* 4H-SiC, Ge–Mg complex (Ge_Si–Mg_Si), Si(h) and Si(k) sites, total magnetization 1 μ_B (q = -1) and 0 μ_B (q = -2): DD-r²SCAN (remark: the pair isn't bound at some charges; such values missed their lab check) relaxation energy (charge -1, from the geometry of charge -2) 0.35 eV, Huang Rhys factor (charge -1, from the geometry of charge -2) 5.4, effective phonon energy (charge -1, along the -1/-2 configuration coordinate) 57 meV, relaxation energy (charge -2, from the geometry of charge -1) 0.42 eV, Huang Rhys factor (charge -2, from the geometry of charge -1) 6.0, effective phonon energy (charge -2, along the -1/-2 configuration coordinate) 63 meV